Calculated properties

PBE+U predicts that CaNi2P2O8 (P-3) has a formation energy of -2.50 eV per atom.
r²SCAN predicts that Ge3C (P3m1) has a formation energy of 0.57 eV per atom.
LDA gives Mg3Sn (Pm-3m) a formation energy of -0.19 eV per atom.
MACE-MPA-0+D3(BJ) (machine-learned potential) predicts that alpha-quartz germanium oxide has a formation energy of -1.83 eV per atom. Experimentally, it has a formation enthalpy of -1.917 eV/atom (hexagonal).
PET-OMAD-S (machine-learned potential) predicts that Mo2Pd3 (Cmcm) has a formation energy of -0.06 eV per atom.
GGA-PBEsol gives MnRh2NiAl4 (Cmmm) a formation energy of -0.74 eV per atom.
revPBE+D3 gives SnZnO2 (P4mm) (remark: doubtful: it includes the strain energy of another functional's geometry) a formation energy of -1.08 eV per atom.
GGA-PBEsol predicts that CaBe2Ge2-type SrPt2As2 has a formation energy of -0.78 eV per atom.
GGA-PBE predicts that Na2TaOsO6 (R-3) (remark: doubtful: it includes the strain energy of another functional's geometry) has a formation energy of -1.93 eV per atom.
PET-MAD-S 1.6 (machine-learned potential) gives Cu2ZnTiSe4 (I-42m) a formation energy of -0.72 eV per atom.
rev-vdW-DF2 gives a two-dimensional (2D) nanosheet of HgSiS3 a formation energy of -0.13 eV per atom.
PET-OMat-S (machine-learned potential) predicts that PbHg3Se2Te2 (R3m) has a formation energy of -0.11 eV per atom.
optB88-vdW predicts that CuInClBr (Amm2) has a formation energy of -0.66 eV per atom.
revTPSS predicts that SbFeO3 (R3m) (remark: not the ground state; doubtful: it includes the strain energy of another functional's geometry) has a formation energy of -1.16 eV per atom.
LAK predicts that HfWSi (Ima2) (remark: doubtful: it includes the strain energy of another functional's geometry) has a formation energy of -0.38 eV per atom.
GGA-PBE gives AuCrTe2 (P-3m1) a formation energy of -0.04 eV per atom.
WC gives Co2Cu (P4/mmm) (remark: doubtful: it includes the strain energy of another functional's geometry) a formation energy of 0.90 eV per atom.
PBE+U gives Rb4MgNi3F12 (Cmmm) a formation energy of -2.86 eV per atom.
revPBE gives ordered Ta0.5Nb0.5N (Imm2) (remark: doubtful: it includes the strain energy of another functional's geometry) a formation energy of -0.96 eV per atom.
rVV10 gives GaAlB2P4 (Pmm2) a formation energy of 0.10 eV per atom.
r²SCAN gives H-phase Ti2AlC a formation energy of -0.82 eV per atom.
GGA-PBE gives WReS2Se2 (P3m1) (remark: doubtful: it includes the strain energy of another functional's geometry) a formation energy of -0.44 eV per atom.
SevenNet-l3i5 (machine-learned potential) gives PbSnHf2O6 (P4/mmm) a formation energy of -2.49 eV per atom.
PW91 predicts that Sc2GaAlO6 (P-6m2) (remark: doubtful: it includes the strain energy of another functional's geometry) has a formation energy of -2.99 eV per atom.